Crystal	Space group	System	Functional	Remark	Result
TiO2	I4/mmm	-	rigid-ion Morse (force field)	-	lowest zone-center optical phonon frequency (negative if imaginary) 42.12 cm⁻¹
GdAsO4	I41/amd	-	DFT-r2SCAN	-	lowest zone-center optical phonon frequency (negative if imaginary) 89.07 cm⁻¹
Mg2YSi2	P4/mmm	(001) biaxial strain, ε = -0.8%	DFT-PBEsol	-	lowest zone-center optical phonon frequency (negative if imaginary) 152.1 cm⁻¹
CsKIn2Pb2	P4mm	-	SOGGA	-	lowest zone-center optical phonon frequency (negative if imaginary) 31.39 cm⁻¹
BiAlF6	R-3	-	vdW-DF3-opt2	doubtful: it relaxed to a cell whose proportions differ from the given one's by over 8%	lowest zone-center optical phonon frequency (negative if imaginary) 113.8 cm⁻¹
WInO4	Cmmm	-	DFT-PBEsol	-	lowest zone-center optical phonon frequency (negative if imaginary) 96.95 cm⁻¹
FeNi4	Immm	-	MACE-MPA-0 (machine-learned potential)	-	lowest zone-center optical phonon frequency (negative if imaginary) 120.2 cm⁻¹
HfTi2	P6/mmm	-	DFT-r2SCAN	-	lowest zone-center optical phonon frequency (negative if imaginary) 140.1 cm⁻¹; phonon-limited in-plane resistivity ρ_ab at 300 K 51.41 μΩ-cm; phonon-induced electrical resistivity in the c direction at 300 K 63.43 μΩ-cm; electronic MFP λ_e (T = 300 K) 3.923 nm
BaCaPI	R3m	-	PET-OMat-S+D3(BJ) (machine-learned potential)	-	lowest zone-center optical phonon frequency (negative if imaginary) 61.03 cm⁻¹; mean κ_lat (T = 300 K) 2.108 W/m·K; lattice thermal conductivity κ_⊥ (normal to c) at 300 K 2.332 W/m·K; κ_L along the c axis at 300 K 1.658 W/m·K; average lattice thermal conductivity of the isotopically pure crystal at 300 K 2.114 W/m·K
Cs2MoF5	P4/mmm	-	HISS	not the ground state	lowest zone-center optical phonon frequency (negative if imaginary) 39.23 cm⁻¹
Ga6Si5	R-3c	at the lattice parameters of Al6Si5	DFT-HSE06	-	lowest zone-center optical phonon frequency (negative if imaginary) 52.51 cm⁻¹
LuAlCl6	C2	-	optB88-vdW	doubtful: the pseudopotential, basis or grid may have caused an error	lowest zone-center optical phonon frequency (negative if imaginary) -29.99 cm⁻¹